Computed values

r²SCAN on r²SCAN+rVV10 geometries gives a Xe atom (bonded to 2 F) of intact adsorbed XeF2 on clean monoclinic HfO2(001) surface (adsorption density 0.95 nm⁻²) (remark: the surface is metastable, as it has a lower form; at best metastable, as a reacted form is lower) a Bader charge on Xe in the ground state of 1.21 e.